Computed values

DFT-PBE gives ordered Ga0.75Al0.25N [Cm, #8] (+2% biaxial strain in the (001) plane, other dimensions held) a strain energy of 11.34 meV/atom and a mean biaxial stress (tension positive) of 7.736 GPa. PBE+U predicts that Na2Mn5Si4O14 [P1] has a ΔHf of -2.65 eV/atom. DFT-PBEsol predicts that TiSiN2O [Cc, #9] (remark: doubtful) has a CBM effective mass of 4.54 mₑ. DFT-PBEsol predicts that InSbTe3 [Cm, #8] (at 0.5 GPa) has an average volume per atom of 35.0 A^3/atom. RPBE gives Pb3ZrTi2O9 [Pm, #6] (+1.6% biaxial strain in the (010) plane) a computed Eg^dir of 2.394 eV. PET-MAD-S 1.6 (machine-learned potential) predicts that NaBrF2 [R-3m, #166] (remark: doubtful: the cell is unstable against strain in DFT) has a stiffness matrix element C11 of -341.5 GPa, a stiffness matrix element C12 of 365.6 GPa, a stiffness matrix element C13 of 19.88 GPa, a stiffness matrix element C33 of 149.0 GPa and a stiffness matrix element C44 of -349.7 GPa. GW (G0W0@PBE) predicts that diamond cubic Si [Fd-3m] has a computed Eg^dir of 3.185 eV. In experiments on it, the smallest direct gap is 3.45 eV (diamond, single crystal, onset of direct transitions). DFT-PBEsol predicts that MgCdCo2O4 [Pm] (remark: not the ground state) has a ΔHf of -1.19 eV/atom. revPBE predicts that Sn2Si4CGe5 [P3m1] (remark: doubtful: it includes the strain energy of another functional's geometry) has a ΔHf of 0.31 eV/atom. GFN1-xTB (tight binding) predicts that WTiSSe3 [P3m1] (+3% biaxial strain in the (0001) plane) has a DOS near EF (about ±0.2 eV) of 0.343 states/eV per atom, a strain energy of 15.68 meV/atom and a mean biaxial stress (tension positive) of 4.337 GPa. DFT-PBEsol predicts that BaNi2GeSi [I4mm] (remark: doubtful: it includes the strain energy of another functional's geometry) has a ΔHf of -0.49 eV/atom. DFT-PBE gives Hf3MoN4 [Pmn21] a DOS near EF (about ±0.4 eV) of 0.381 states/eV per atom.